Calculated properties

## Sr$_{5}$CaNb$_{2}$O$_{8}$ in I4/mmm, #139
PBEsol results
ρ: 5.728 g cm⁻³
nearest-neighbor distance averaged over all atoms: 2.404 Å
unit cell dimension a: 6.877 Å
lattice parameter c: 9.709 Å
average bond length from Ca to its 6 closest atoms: 2.364 Å
average bond length from Sr to its 6 closest atoms: 2.444 Å

## fluorite-type strontium fluoride(111) surface, film thickness 16.6 Å
PBEsol+D3(BJ) results
surface energy γ: 0.70 J/m^2
measured: surface energy = 0.43 J/m² (single crystal, (111) face, cleavage)

## PtNi$_{3}$Ge$_{2}$Si$_{2}$ in P4mm, #99, (001) biaxial strain, ε$_{∥}$ = -1%
PBE results
unit cell dimension a: 3.276 Å
lattice parameter c: 9.869 Å

## ScIn$_{3}$Ga$_{4}$N$_{8}$ in P1, #1
PET-MAD-S 1.6 (machine-learned potential) results
G$_{Hill}$: 72.46 GPa
modulus of elasticity (Hill average): 188.8 GPa
ω$_{max}$(Γ) of the simulation cell: 661.0 cm^-1
formation energy referenced to the Cm phases of InGaN$_{2}$ and ScGaN$_{2}$: 10.12 meV atom⁻¹
Poisson's ratio from the Hill-averaged bulk and shear moduli: 0.302
longitudinal wave velocity of the polycrystalline aggregate: 6.470 km s⁻¹

## cadmium sulphide in I$\bar{4}$m2, #119, neutral Cd monovacancy (V$_{\mathrm{Cd}}$), in-plane strain: -0.5% biaxial, plane: (001), cell size: 32 atoms, μ_S at the S-rich limit
PBE results
defect formation energy: 2.78 eV

## HfZrW2N4O4 in P1
LDA results
remark: doubtful: it includes the strain energy of another functional's geometry
formation energy referenced to the Pc phases of HfWN$_{2}$O$_{2}$ and ZrWN$_{2}$O$_{2}$: 0.159 meV atom⁻¹

## SnPtS$_{4}$ in P2/m, #10, 2D slab, 2-layer stack
HSE06@PBE results
computed electronic band gap: 2.04 eV

## InVC$_{2}$(11$\bar{2}$0) surface in R3m, #160, film thickness 10.2 Å
LDA results
electron affinity χ: 4.21 eV

## beryllium chloride in P$\bar{3}$m1, #164, 2D slab, 1 monolayer
HSE06 results
computed electronic band gap: 7.34 eV

## α-tungsten disilicide(110) surface, film thickness 6.8 Å
LDA results
remark: doubtful: it includes the strain energy of another functional's geometry
surface energy γ: 2.71 J/m^2

## Zn$_{5}$S$_{4}$Se in I$\bar{4}$, #82, Al substituting for Zn (Al$_{\mathrm{Zn}}$) (next to 4 S), substituted fraction x = 1/15
PBE results
unit cell dimension a: 8.749 Å
lattice parameter c: 5.537 Å
⟨d⟩ from the doped site to its 4 NNs: 2.311 Å
relative variation of the volume per atom: 1.687 %

## Sn$_{3}$S$_{2}$Se$_{4}$ in Cm, #8
LDA results
computed smallest direct gap: 0.726 eV